Relaxed structures from a DFT study of these cases:
- the reaction Zn* + F* + Hacnac(g) → Zn(acnac)* + HF(g) (acnac = 4-iminopent-2-en-2-olate) at a top Zn atom (originally bonded to 5 F) on ZnF2(110)
- the reaction Zn(acnac)* + F* → Zn vacancy + ZnF(acnac)(g) (acnac = 4-iminopent-2-en-2-olate) at a top Zn atom (originally bonded to 5 F) on ZnF2(110)
- the reaction Zn* + 2 F* → Zn vacancy + ZnF2(g) at a top Zn atom (originally bonded to 5 F) on ZnF2(110)
- the reaction Zn* + 2 F* + Hacnac(g) → Zn vacancy + ZnF(acnac)(g) + HF(g) (acnac = 4-iminopent-2-en-2-olate) at a top Zn atom (originally bonded to 5 F) on ZnF2(110)
- the vacancy left by removing a top Zn atom (originally bonded to 5 F) and 2 F on ZnF2(110)
- the etch reaction ZnF2(s) + Hacnac(g) → ZnF(acnac)(g) + HF(g) (acnac = 4-iminopent-2-en-2-olate) of bulk ZnF2 (P42/mnm)
- a top Zn atom (originally bonded to 5 F) carrying 1 acnac (the surface has 1 F fewer; acnac = 4-iminopent-2-en-2-olate) on ZnF2(110)

They can include metastable forms and reference structures, such as a clean host or a free molecule. Learned potentials proposed many of the starting structures, and made any amorphous part.

A slab (C5F95H8NOZn48), relaxed in r2SCAN+rVV10 with the first 40 atoms held:
158
Lattice="13.2354 0 0 6.6177 12.4841 0 0 0 30" pbc="T T F"
F 0.038 0 6
F 6.654 0 6
F 6.655 3.121 6
F 13.273 3.121 6
F 6.655 6.242 6
F 13.272 6.242 6
F 6.656 9.364 6
F 13.272 9.363 6
F 4.474 1.561 6.997
F 11.092 1.561 6.997
F 4.474 4.682 6.997
F 11.091 4.682 6.997
F 4.474 7.803 6.997
F 11.091 7.803 6.997
F 11.091 10.924 6.997
F 17.709 10.924 6.997
Zn 6.56 1.561 7.133
Zn 13.178 1.561 7.133
Zn 6.56 4.682 7.133
Zn 13.178 4.682 7.133
Zn 6.56 7.803 7.133
Zn 13.178 7.803 7.133
Zn 6.56 10.924 7.133
Zn 13.178 10.924 7.133
F 2.024 1.561 7.246
F 8.642 1.561 7.245
F 8.642 4.682 7.246
F 15.259 4.682 7.246
F 8.642 7.803 7.246
F 15.259 7.803 7.245
F 8.642 10.924 7.246
F 15.259 10.924 7.246
Zn 3.267 0 7.312
Zn 9.885 0 7.311
Zn 3.267 3.121 7.311
Zn 9.884 3.121 7.311
Zn 9.884 6.242 7.312
Zn 16.502 6.242 7.311
Zn 9.884 9.363 7.312
Zn 16.502 9.363 7.311
F 6.473 0 8.558
F 13.091 0.001 8.558
F 6.466 3.127 8.557
F 13.085 3.125 8.561
F 6.473 6.242 8.561
F 13.089 6.243 8.564
F 6.466 9.357 8.557
F 13.085 9.36 8.561
F 3.392 0.014 9.258
F 3.392 3.122 9.267
F 10.003 3.158 9.262
F 3.39 6.243 9.265
F 9.982 6.242 9.296
F 10.004 9.326 9.262
F 16.627 9.363 9.267
F 16.627 12.471 9.258
F 7.929 1.559 10.444
F 7.929 10.926 10.443
F 1.323 1.568 10.458
Zn 9.926 1.554 10.506
F 7.919 4.682 10.521
F 14.555 4.68 10.462
F 7.919 7.802 10.521
F 14.555 7.805 10.463
Zn 9.926 10.931 10.506
F 14.559 10.917 10.458
Zn 0.003 0.003 10.566
F 5.286 1.549 10.648
F 11.918 1.549 10.647
Zn 3.304 1.57 10.568
Zn 6.604 3.112 10.551
Zn 13.219 3.122 10.562
Zn 3.3 4.682 10.553
Zn 9.918 4.706 10.64
Zn 6.602 6.242 10.555
Zn 13.229 6.243 10.57
Zn 9.918 7.779 10.64
Zn 16.536 7.803 10.553
Zn 6.604 9.372 10.55
Zn 13.22 9.363 10.561
F 11.918 10.936 10.647
Zn 16.54 10.916 10.568
F 18.522 10.936 10.647
Zn 13.238 12.482 10.566
F 5.285 4.681 10.653
F 11.914 4.691 10.686
F 5.285 7.804 10.653
F 11.914 7.794 10.686
F 3.22 0.006 11.844
F 9.874 3.058 11.802
F 9.874 9.428 11.801
F 16.456 12.479 11.844
F 3.251 3.137 11.874
F 16.477 6.242 11.862
F 16.487 9.348 11.874
F 9.825 6.242 11.961
F 6.758 0.004 12.575
F 6.627 3.072 12.558
F 13.381 3.097 12.561
F 6.607 6.242 12.584
F 13.437 6.242 12.578
F 6.627 9.414 12.557
F 13.383 9.389 12.561
F 6.759 12.481 12.575
Zn 3.323 0.025 13.795
Zn 3.364 3.141 13.823
Zn 10.034 3.074 13.752
F 8.687 4.495 13.793
F 11.217 4.62 13.785
Zn 16.516 6.243 13.806
F 11.218 7.866 13.782
F 8.687 7.99 13.79
Zn 16.599 9.345 13.822
Zn 10.034 9.41 13.752
Zn 16.558 12.461 13.795
F 11.225 1.495 13.909
F 4.584 1.572 13.946
Zn 6.681 4.65 13.92
Zn 6.681 7.835 13.916
F 17.819 10.914 13.946
F 11.225 10.99 13.908
Zn 6.674 1.562 14.014
Zn 13.294 1.557 13.999
F 4.589 4.73 14.016
Zn 13.229 4.678 13.968
Zn 9.748 6.242 14.006
F 4.589 7.756 14.013
Zn 13.229 7.807 13.967
Zn 6.675 10.923 14.015
Zn 13.294 10.927 14
F 8.758 1.546 14.102
F 2.134 1.589 14.118
F 15.348 4.672 14.126
F 15.349 7.813 14.127
F 8.758 10.939 14.104
F 15.369 10.896 14.118
F 6.559 3.148 15.148
F 13.192 3.125 15.135
O 7.144 6.244 15.108
F 13.127 6.243 15.147
F 6.559 9.336 15.146
F 13.189 9.359 15.137
F 6.631 0.004 15.153
F 6.631 12.481 15.154
N 10.136 6.25 15.912
H 11.15 6.252 16.026
C 7.04 6.254 16.423
H 5.122 5.362 16.575
H 5.114 7.132 16.56
C 5.638 6.253 16.946
C 9.517 6.265 17.057
C 8.102 6.265 17.285
H 5.594 6.262 18.032
H 11.41 6.227 18.095
H 7.831 6.275 18.332
C 10.346 6.294 18.313
H 10.154 7.22 18.859
H 10.062 5.471 18.972

A slab (C5F95H8NOZn48), relaxed in r2SCAN+rVV10 with the first 40 atoms held:
158
Lattice="13.2354 0 0 6.6177 12.4841 0 0 0 30" pbc="T T F"
F 0.038 0 6
F 6.654 0 6
F 6.655 3.121 6
F 13.273 3.121 6
F 6.655 6.242 6
F 13.272 6.242 6
F 6.656 9.364 6
F 13.272 9.363 6
F 4.474 1.561 6.997
F 11.092 1.561 6.997
F 4.474 4.682 6.997
F 11.091 4.682 6.997
F 4.474 7.803 6.997
F 11.091 7.803 6.997
F 11.091 10.924 6.997
F 17.709 10.924 6.997
Zn 6.56 1.561 7.133
Zn 13.178 1.561 7.133
Zn 6.56 4.682 7.133
Zn 13.178 4.682 7.133
Zn 6.56 7.803 7.133
Zn 13.178 7.803 7.133
Zn 6.56 10.924 7.133
Zn 13.178 10.924 7.133
F 2.024 1.561 7.246
F 8.642 1.561 7.245
F 8.642 4.682 7.246
F 15.259 4.682 7.246
F 8.642 7.803 7.246
F 15.259 7.803 7.245
F 8.642 10.924 7.246
F 15.259 10.924 7.246
Zn 3.267 0 7.312
Zn 9.885 0 7.311
Zn 3.267 3.121 7.311
Zn 9.884 3.121 7.311
Zn 9.884 6.242 7.312
Zn 16.502 6.242 7.311
Zn 9.884 9.363 7.312
Zn 16.502 9.363 7.311
F 6.473 0.001 8.558
F 13.09 0.001 8.557
F 6.466 3.128 8.558
F 13.085 3.125 8.561
F 6.473 6.243 8.561
F 13.09 6.243 8.565
F 6.466 9.357 8.557
F 13.085 9.361 8.561
F 3.392 0.015 9.258
F 3.392 3.122 9.267
F 10.004 3.158 9.262
F 3.39 6.243 9.265
F 9.982 6.243 9.296
F 10.004 9.326 9.262
F 16.628 9.363 9.267
F 16.626 12.471 9.258
F 7.929 1.559 10.445
F 7.929 10.927 10.442
F 1.323 1.569 10.459
Zn 9.926 1.554 10.506
F 7.919 4.682 10.522
F 14.555 4.68 10.463
F 7.919 7.802 10.522
F 14.555 7.805 10.464
Zn 6.604 9.373 10.549
Zn 9.926 10.932 10.504
F 14.559 10.917 10.459
Zn 0.003 0.003 10.566
F 5.286 1.55 10.649
F 11.918 1.549 10.647
Zn 3.304 1.571 10.568
Zn 6.604 3.113 10.552
Zn 13.219 3.122 10.561
Zn 3.3 4.683 10.554
Zn 9.918 4.706 10.639
Zn 6.602 6.242 10.555
Zn 13.229 6.243 10.57
Zn 9.918 7.779 10.641
Zn 16.536 7.803 10.554
Zn 13.22 9.364 10.562
F 11.918 10.936 10.648
Zn 16.54 10.915 10.568
F 18.521 10.936 10.647
Zn 13.238 12.483 10.567
F 5.285 4.681 10.654
F 11.914 4.691 10.686
F 5.285 7.804 10.654
F 11.914 7.795 10.686
F 3.22 0.006 11.844
F 9.874 3.058 11.802
F 9.873 9.429 11.801
F 16.456 12.479 11.845
F 3.251 3.138 11.875
F 16.477 6.243 11.863
F 16.487 9.348 11.874
F 9.826 6.242 11.96
F 6.759 0.004 12.576
F 6.626 3.073 12.56
F 13.38 3.096 12.561
F 6.607 6.241 12.585
F 13.437 6.243 12.579
F 6.628 9.415 12.555
F 13.384 9.39 12.562
F 6.758 12.481 12.574
Zn 10.034 9.412 13.75
Zn 3.322 0.026 13.793
Zn 3.365 3.142 13.823
Zn 10.034 3.075 13.751
F 8.687 4.497 13.792
F 11.217 4.619 13.786
Zn 16.516 6.244 13.807
F 11.219 7.868 13.779
F 8.688 7.99 13.789
Zn 16.599 9.346 13.823
Zn 16.557 12.461 13.794
F 11.224 1.496 13.909
F 4.584 1.572 13.947
Zn 6.681 4.652 13.923
Zn 6.682 7.837 13.911
F 17.819 10.915 13.947
F 11.225 10.991 13.908
Zn 6.674 1.564 14.015
Zn 13.294 1.559 13.997
F 4.589 4.731 14.02
Zn 13.229 4.68 13.969
Zn 9.748 6.243 14.005
F 4.589 7.756 14.01
Zn 13.229 7.808 13.967
Zn 6.674 10.925 14.013
Zn 13.293 10.928 14.001
F 8.757 1.547 14.104
F 2.135 1.591 14.118
F 15.349 4.674 14.125
F 15.348 7.814 14.129
F 8.757 10.94 14.103
F 15.369 10.896 14.12
F 13.196 3.126 15.134
O 7.147 6.247 15.108
F 13.128 6.244 15.148
F 6.558 9.337 15.143
F 13.184 9.36 15.139
F 0.015 -0.001 15.152
F 6.632 0.005 15.154
F 6.561 3.149 15.15
N 10.141 6.254 15.909
H 11.154 6.258 16.021
C 7.045 6.262 16.422
H 5.136 5.356 16.589
H 5.111 7.125 16.55
C 5.644 6.256 16.948
C 9.522 6.279 17.055
C 8.108 6.277 17.284
H 5.602 6.279 18.034
H 11.41 6.16 18.095
H 7.838 6.286 18.332
C 10.355 6.33 18.307
H 10.246 7.31 18.776
H 10.01 5.589 19.029

A slab (C5F95H8NOZn48), relaxed in r2SCAN+rVV10 with the first 40 atoms held:
158
Lattice="13.2354 0 0 6.6177 12.4841 0 0 0 30" pbc="T T F"
F 0.038 0 6
F 6.654 0 6
F 6.655 3.121 6
F 13.273 3.121 6
F 6.655 6.242 6
F 13.272 6.242 6
F 6.656 9.364 6
F 13.272 9.363 6
F 4.474 1.561 6.997
F 11.092 1.561 6.997
F 4.474 4.682 6.997
F 11.091 4.682 6.997
F 4.474 7.803 6.997
F 11.091 7.803 6.997
F 11.091 10.924 6.997
F 17.709 10.924 6.997
Zn 6.56 1.561 7.133
Zn 13.178 1.561 7.133
Zn 6.56 4.682 7.133
Zn 13.178 4.682 7.133
Zn 6.56 7.803 7.133
Zn 13.178 7.803 7.133
Zn 6.56 10.924 7.133
Zn 13.178 10.924 7.133
F 2.024 1.561 7.246
F 8.642 1.561 7.245
F 8.642 4.682 7.246
F 15.259 4.682 7.246
F 8.642 7.803 7.246
F 15.259 7.803 7.245
F 8.642 10.924 7.246
F 15.259 10.924 7.246
Zn 3.267 0 7.312
Zn 9.885 0 7.311
Zn 3.267 3.121 7.311
Zn 9.884 3.121 7.311
Zn 9.884 6.242 7.312
Zn 16.502 6.242 7.311
Zn 9.884 9.363 7.312
Zn 16.502 9.363 7.311
F 6.453 6.271 8.546
F 19.691 12.462 8.546
F 6.461 3.113 8.55
F 13.091 3.115 8.552
F 13.095 6.246 8.556
F 6.463 9.367 8.565
F 13.088 9.37 8.551
F 13.073 12.479 8.551
F 3.388 3.112 9.26
F 10.018 3.158 9.261
F 3.424 6.256 9.267
F 9.974 6.288 9.281
F 9.95 9.313 9.303
F 16.681 9.369 9.268
F 9.987 12.452 9.267
F 16.67 12.476 9.263
F 7.935 1.539 10.425
F 1.32 1.58 10.408
F 7.918 4.655 10.41
F 14.57 4.691 10.437
F 14.577 7.811 10.429
F 14.573 10.929 10.425
Zn 13.23 0.036 10.504
Zn 3.308 1.557 10.545
Zn 9.922 1.575 10.52
Zn 6.617 6.205 10.5
Zn 6.608 9.366 10.548
Zn 13.235 9.364 10.543
F 7.897 10.915 10.55
Zn 13.23 12.475 10.547
F 11.911 1.58 10.629
Zn 6.617 3.103 10.564
Zn 13.237 3.14 10.562
F 5.277 4.646 10.587
Zn 3.304 4.68 10.559
Zn 9.925 4.73 10.611
Zn 13.223 6.253 10.555
F 7.889 7.822 10.609
Zn 16.549 7.803 10.559
Zn 9.923 10.888 10.564
Zn 16.549 10.929 10.558
F 5.291 1.546 10.661
F 11.933 4.682 10.657
F 5.311 7.825 10.739
F 11.927 7.818 10.662
F 11.917 10.924 10.664
F 18.551 10.92 10.747
Zn 9.925 7.763 10.768
F 3.18 0.012 11.831
F 9.802 3.086 11.813
F 9.881 0.001 11.856
F 3.231 3.12 11.858
F 9.82 6.176 11.912
F 16.518 6.251 11.871
F 9.838 9.43 11.924
F 16.485 9.372 11.859
F 0.112 0.169 12.499
F 6.571 6.04 12.479
F 13.489 6.244 12.535
F 13.46 9.4 12.531
F 6.777 0.001 12.55
F 6.718 3.082 12.577
F 13.404 3.126 12.574
F 6.617 9.406 12.784
F 11.261 7.74 13.548
Zn 9.948 3.185 13.748
Zn 6.661 7.607 13.666
F 8.603 7.737 13.67
Zn 6.666 11.127 13.741
Zn 3.307 0.014 13.779
Zn 9.963 0.034 13.806
Zn 3.348 3.136 13.811
F 11.24 4.629 13.789
Zn 3.333 6.246 13.824
Zn 16.559 9.378 13.801
F 4.571 1.565 13.891
F 11.205 1.574 13.924
Zn 13.235 7.801 13.923
Zn 9.993 9.338 13.923
Zn 13.269 10.93 13.934
F 11.185 10.997 13.851
Zn 6.662 1.544 13.992
Zn 13.271 1.662 14.042
F 4.583 4.703 13.991
Zn 13.238 4.722 13.964
F 4.642 7.855 13.973
F 17.873 10.908 13.991
F 8.642 10.97 14.042
F 2.116 1.577 14.146
F 8.748 1.585 14.097
Zn 6.696 4.622 14.053
F 8.712 4.661 14.112
F 15.36 4.678 14.099
F 15.398 7.814 14.117
F 15.4 10.955 14.115
Zn 9.962 6.434 14.436
F 13.191 -0.001 15.088
F 6.614 6.304 15.069
F 13.273 6.278 15.119
F 13.175 9.369 15.072
F 13.217 12.46 15.125
F 6.542 3.074 15.181
F 13.204 3.193 15.194
O 9.907 8.561 15.673
H 10.508 4.81 16.249
N 10.407 5.818 16.21
H 11.501 10.681 16.427
C 10.594 8.786 16.746
C 10.809 10.215 17.134
H 9.857 10.751 17.081
C 11.001 6.372 17.246
C 11.09 7.756 17.518
H 12.689 5.231 17.811
H 11.227 10.316 18.133
C 11.694 5.451 18.21
H 11.158 4.506 18.304
H 11.626 8.032 18.415
H 11.808 5.897 19.196

A slab (C5F95H8NOZn48), relaxed in r2SCAN+rVV10 with the first 40 atoms held:
158
Lattice="13.2354 0 0 6.6177 12.4841 0 0 0 30" pbc="T T F"
F 0.038 0 6
F 6.654 0 6
F 6.655 3.121 6
F 13.273 3.121 6
F 6.655 6.242 6
F 13.272 6.242 6
F 6.656 9.364 6
F 13.272 9.363 6
F 4.474 1.561 6.997
F 11.092 1.561 6.997
F 4.474 4.682 6.997
F 11.091 4.682 6.997
F 4.474 7.803 6.997
F 11.091 7.803 6.997
F 11.091 10.924 6.997
F 17.709 10.924 6.997
Zn 6.56 1.561 7.133
Zn 13.178 1.561 7.133
Zn 6.56 4.682 7.133
Zn 13.178 4.682 7.133
Zn 6.56 7.803 7.133
Zn 13.178 7.803 7.133
Zn 6.56 10.924 7.133
Zn 13.178 10.924 7.133
F 2.024 1.561 7.246
F 8.642 1.561 7.245
F 8.642 4.682 7.246
F 15.259 4.682 7.246
F 8.642 7.803 7.246
F 15.259 7.803 7.245
F 8.642 10.924 7.246
F 15.259 10.924 7.246
Zn 3.267 0 7.312
Zn 9.885 0 7.311
Zn 3.267 3.121 7.311
Zn 9.884 3.121 7.311
Zn 9.884 6.242 7.312
Zn 16.502 6.242 7.311
Zn 9.884 9.363 7.312
Zn 16.502 9.363 7.311
F 13.091 0.014 8.542
F 13.091 6.227 8.542
F 6.462 3.125 8.558
F 13.101 3.121 8.564
F 6.464 6.243 8.555
F 6.471 9.362 8.553
F 13.085 9.366 8.554
F 13.078 12.482 8.553
F 3.346 0.003 9.269
F 10.022 0.049 9.268
F 3.331 3.121 9.27
F 10.032 3.154 9.278
F 3.343 6.239 9.271
F 10.001 6.177 9.302
F 9.998 9.343 9.261
F 16.619 9.369 9.26
F 14.555 7.83 10.415
F 7.932 10.905 10.425
F 1.297 1.576 10.542
F 7.91 1.564 10.472
F 7.916 4.679 10.531
Zn 6.597 6.232 10.548
Zn 13.215 6.276 10.498
F 7.921 7.791 10.485
Zn 9.918 10.918 10.546
F 14.546 10.936 10.454
Zn 16.534 10.937 10.525
Zn 6.608 12.453 10.505
Zn 6.604 0.011 10.556
F 5.262 1.549 10.61
Zn 3.292 1.56 10.563
Zn 9.918 1.61 10.608
Zn 6.599 3.119 10.559
Zn 13.198 3.118 10.553
Zn 3.289 4.684 10.562
F 5.262 4.682 10.61
F 14.528 4.662 10.552
F 5.271 7.806 10.627
Zn 9.916 7.766 10.556
F 11.912 7.83 10.619
Zn 16.531 7.81 10.563
Zn 6.606 9.348 10.56
Zn 13.224 9.383 10.565
F 11.899 10.936 10.649
F 18.524 10.905 10.614
F 11.958 1.548 10.727
F 11.953 4.684 10.745
Zn 9.913 4.64 10.771
F 9.843 9.377 11.826
F 16.504 12.457 11.825
F 3.204 0.005 11.872
F 9.912 3.049 11.905
F 3.239 3.124 11.87
F 16.448 6.244 11.874
F 9.928 6.306 11.928
F 16.463 9.373 11.855
F 6.563 6.263 12.545
F 13.425 6.417 12.478
F 6.762 12.33 12.503
F 6.677 0.008 12.564
F 6.485 3.086 12.554
F 6.678 9.363 12.577
F 13.352 9.405 12.578
F 13.406 3.083 12.744
F 8.641 4.61 13.585
F 11.302 4.558 13.65
Zn 13.238 1.378 13.741
Zn 13.224 4.852 13.67
Zn 3.314 0.017 13.824
Zn 9.972 0.074 13.762
Zn 3.332 3.135 13.812
Zn 16.524 6.261 13.824
Zn 9.962 9.38 13.773
Zn 16.566 9.4 13.804
Zn 6.664 4.674 13.928
Zn 9.928 6.232 13.935
F 11.213 7.861 13.926
F 11.189 10.948 13.923
F 8.728 1.542 13.978
F 11.292 1.542 13.989
F 4.518 1.566 14.03
Zn 6.692 1.582 13.984
F 4.507 4.716 14.038
F 4.548 7.821 13.958
Zn 6.642 7.782 13.965
F 8.701 7.878 13.99
Zn 13.251 7.881 14.031
Zn 6.654 10.854 14.045
Zn 13.281 10.971 13.996
F 17.824 10.957 13.954
F 2.032 1.607 14.104
F 15.252 4.654 14.07
F 15.338 7.825 14.13
F 8.733 10.939 14.122
F 15.368 10.96 14.08
Zn 9.889 3.335 14.493
F 13.206 6.198 15.038
F 0.043 0.018 15.103
F 6.659 3.149 15.128
F 6.682 6.219 15.113
F 6.586 0.037 15.151
F 6.58 9.31 15.182
F 13.233 9.426 15.175
O 9.972 5.374 15.653
N 9.935 2.664 16.307
H 10.037 1.659 16.38
H 8.33 7.353 16.584
C 9.47 5.583 16.821
H 10.034 7.622 16.983
C 9.163 6.996 17.196
C 9.496 3.171 17.444
C 9.25 4.537 17.698
H 8.894 7.096 18.245
H 8.205 1.787 18.407
H 9.915 1.38 18.558
C 9.203 2.207 18.559
H 8.862 4.784 18.676
H 9.224 2.691 19.533
